First-principles data

| formula | space group | system | theory | density of states within about 0.4 eV of the Fermi energy [states/eV per atom] |
|---|---|---|---|---|
| trigonal Cu3AgTa2 | No. 156 | neutral Cu(Ag), 24-atom supercell | r2SCAN meta-GGA | 0.542 |
| trigonal Ge6Si5C | No. 156 | neutral V(Ge) (site 2 of 6), 36-atom supercell | DFT (PBE) | 0.187 |
| trigonal Ti2HfN3 | No. 164 | - | DFT (PBE) | 0.387 |
| triclinic Ir3Te4Se4 | No. 2 | neutral Se(i), 33-atom supercell | DFT (PBEsol) | 0.445 |